Q: What does PET-MAD-S 1.6 (machine-learned potential) give for a neutral Ag vacancy (next to 2 Ag, 3 Hf and 6 Zn) in HfAgZn (space group P-62m) (27-atom cell, from the pure elements)?
A: The energy of formation is 0.7 eV.

Q: What does PET-OMat-S+D3(BJ) (machine-learned potential) give for a neutral H interstitial in HfSn4S3Se7 (space group P3m1) (45-atom cell, from the pure elements)?
A: The energy of formation is 0.5 eV.

Task: estimate the PBEsol result for a neutral P-on-N antisite (site 1 of 3) in B5N3P2 (space group R3m) (40-atom cell, from the pure elements).
Answer: energy of formation 1.6 eV

Q: What does PBEsol give for a neutral vacancy on the bromine sublattice (V_Br) (site 3 of 3) in K2Li3Br5 (space group C2/m) (supercell size: 30 atoms, reference: pure elements) (remark: doubtful: the cell's symmetry or starting geometry may have kept it from a lower structure)?
A: The energy of formation is 4.3 eV.